Formula; Symmetry; Case; expt.; Theory; Result
monoclinic ordered Mg₀.₅Zn₀.₅O; C2/m; (010) surface, 6.0 Å thick film; Mg0.5Zn0.5O (alloy): band gap 4.5 eV (film, metastable solid solution); HSEsol; computed energy band gap 2.56 eV
monoclinic In₂GaAs₂Sb; Cm; (010) surface, 4.3 Å thick film; -; DFT-PBEsol; electron affinity χ 3.74 eV